thermal ALD of Ru on Ru(0001) from Ru(acac)2(CO)2, then N2O, doses: 10 Pa for 2 s then 100 Pa for 10 s, with 5 s purges, acac: acetylacetonate
functional: a mean-field microkinetic model on rev-vdW-DF2 (worse than guessing on published processes)
remark: this model missed its lab check; the model has no sink for the precursor's carbon, so any that stays limits growth; no growth of Ru, with solid C favoured; that may be false, as this functional puts deposition too far uphill
net Ru growth per cycle at 100 °C: 0.00 atoms/nm²